Formula, Symmetry, Theory, Volume [Å³/atom]
SnTi3, "Pm-3m, cubic", rSCAN, 17.8